Calculated properties

crystal  space group  system  functional  remark  result
Bi₂Cs₂MgSr  P4̄m2, #115  substitutional Li on the Mg site, 1 of 4 replaced  LDA  doubtful  net spin moment of the cell 0.000 μB; largest spin moment on one atom 0.000 μB
Al₃Hf₂Ti(101̄0) surface  P6₃/mmc, #194  9.2 Å thick layer  HSE06  -  density of states within about 0.2 eV of the Fermi level 0.672 states/eV per atom
PdNi5Te6Se2  R3m  -  MACE-MPA-0 (machine-learned potential)  -  volume 21.5 Å³/atom
CdMg₃N₈Ti₄  P1, #1  -  DD-RSH-CAM  -  theoretical band gap 3.71 eV
Bi₂GeMnS₆  R3, #146  substitutional Cd on the Bi site (site 1 of 2), 1 of 6 replaced  r²SCAN+rVV10  not the ground state; doubtful: it includes the strain energy of another functional's geometry  substitution energy -0.21 eV
CaCr₂HfO₆  R3, #146  neutral O vacancy (4-fold site), 40-site supercell  r²SCAN  -  mean outward shift of the defect site's first shell of neighbours -0.014 Å; largest shift of a host atom 0.129 Å
Ga7N3P4  Cm  -  r²SCAN  -  lattice constant a 6.197 Å; lattice constant b 3.578 Å; lattice constant c 20.65 Å
Cl₂PdSe₆  P2₁/c, #14  neutral Se vacancy (site 3 of 3), pure-element reservoirs, 36-atom supercell  r²SCAN+rVV10  -  formation energy 0.78 eV